| crystal | space group | case | functional | result |
|---|---|---|---|---|
| BaMg2LaFe | P4/mmm | -2% biaxial strain in the (001) plane | DFT-r2SCAN | lattice constant a 5.285 Å; lattice constant c 4.919 Å; density 4.601 g/cm³; mean distance to the nearest neighbour 2.763 Å; shortest distance from Fe to its first shell of neighbours 2.460 Å; longest distance from Fe to its first shell of neighbours 2.642 Å |
| orthorhombic Ni3CoRu4 | Imm2 | pressure: 20 GPa | DFT-PBEsol | lattice constant a 2.563 Å; lattice constant b 15.88 Å; lattice constant c 4.439 Å; density 11.75 g/cm³; mean distance to the nearest neighbour 2.466 Å; shortest distance from Ru to its first shell of neighbours 2.456 Å |